First-principles data

compound & symmetry & case & measured & method & remark & result \\
\hline
MgNbVO$_{2}$F$_{8}$ & No. 8 & - & - & LDA+U & - & average volume per atom 13.7 A^3/atom \\
ScSnIO$_{6}$ & No. 149 & - & - & PET-OMat-S (machine-learned potential) & - & average volume per atom 14.7 A^3/atom \\
Co4CuAgAl4 & Pm & - & - & PBEsol+SOC & - & average DOS within approximately ±0.4 eV of the Fermi level 0.850 states/eV per atom; largest local spin magnetic moment μ$_{spin}$ 0.986 Bohr magnetons; maximum magnitude of the site-projected orbital moment 0.074 Bohr magnetons \\
In$_{6}$BP$_{4}$As$_{3}$ & No. 160 & - & - & r²SCAN & - & average volume per atom 24.9 A^3/atom \\
Ti$_{2}$GaGe$_{3}$ & No. 38 & +2.4% biaxial strain in the (001) plane & - & r²SCAN & - & average DOS within approximately ±0.2 eV of the Fermi level 0.332 states/eV per atom; energy relative to the unstrained structure 15.96 meV per atom; mean in-plane normal stress in the tension-positive convention 6.348 GPa \\
ordered In$_{0.25}$Al$_{0.75}$P & No. 25 & - & - & GGA-PBEsol & without LO-TO splitting & ω$_{max}$(Γ) 438 cm⁻¹ \\
LiCa4B3N6 & Im-3m & - & - & LDA & - & lowest zone-centre optic mode frequency (negative when imaginary) 147.0 cm⁻¹ \\
Na$_{2}$CdCl$_{2}$Br$_{2}$ & No. 139 & - & - & GGA-PBEsol & without LO-TO splitting & ω$_{max}$(Γ) 267 cm⁻¹ \\
TiNbMo$_{6}$ & No. 123 & - & - & HSE & doubtful: it includes the strain energy of another functional's geometry & formation energy per atom -0.09 eV per atom \\
Ag$_{4}$S$_{3}$O$_{3}$ & No. 1 & - & - & LDA & doubtful: the gap is so narrow that the bands may be crossed or inverted & calculated E$_{g}$ 0.09 eV \\
CaZnGa$_{2}$Al & No. 119 & +3% biaxial strain in the (001) plane & - & HSE & doubtful & energy relative to the unstrained structure 14.75 meV per atom \\
ordered GaSb$_{0.4}$As$_{0.6}$ & No. 119 & - & GaSb0.4As0.6 (alloy, F-43m): band gap 0.95 eV (298 K, E0 transition; flash-evaporated films and bulk samples, optical measurement) & WC & - & calculated E$_{g}$ 0.00 eV \\
Cu2ZnGeS3Te & #8 & - & - & SevenNet-l3i5+D3(BJ) (machine-learned potential) & - & lowest zone-centre optic mode frequency (negative when imaginary) 59.09 cm⁻¹ \\
BaSrZn & No. 216 & - & - & HSE & - & lowest zone-centre optic mode frequency (negative when imaginary) 86.34 cm⁻¹ \\
Ta$_{4}$FeCo & No. 97 & +3% shear strain between [110] and [001] & - & r²SCAN & - & lowest zone-centre optic mode frequency (negative when imaginary) 86.58 cm⁻¹ \\
MgAg$_{2}$GeSe$_{4}$ & No. 82 & +0.8% uniaxial strain along [100] & - & r²SCAN & - & lowest zone-centre optic mode frequency (negative when imaginary) 20.38 cm⁻¹ \\
ordered Ge$_{0.375}$Si$_{0.625}$ & No. 160 & - & - & HSE & - & calculated E$_{g}$ 1.00 eV \\
HfIrRh$_{2}$ & No. 123 & - & - & r²SCAN & doubtful: the average over energy may be far from the value at the Fermi level itself, and can even change the other way & average DOS within approximately ±0.2 eV of the Fermi level 0.777 states/eV per atom \\
ordered HgTe$_{0.25}$Se$_{0.75}$ & No. 215 & - & - & Stillinger-Weber (force field) & - & polycrystalline shear wave velocity 1.455 km s⁻¹; Debye temperature derived from elastic moduli 157.5 K \\
Zn$_{3}$Ga$_{2}$ & No. 164 & - & - & PET-OMat-S (machine-learned potential) & - & lowest zone-centre optic mode frequency (negative when imaginary) 53.28 cm⁻¹ \\
Ba$_{4}$PTe$_{2}$I & No. 139 & - & - & MS-PBEl & - & formation energy per atom -1.70 eV per atom \\
Al$_{3}$Sn & No. 221 & - & - & HSE & doubtful & mean Fermi velocity ⟨v$_{F}$⟩ 12.96 10⁵ m/s \\
LaScTa2O8 & No. 5 & (100) biaxial strain, ε = -1% & - & HSE & - & calculated minimum direct band gap 5.440 eV \\
MgBeZn$_{2}$S$_{4}$ & No. 160 & - & - & LDA+U & - & harmonic average of the effective mass of holes over crystal directions 0.571 m_e \\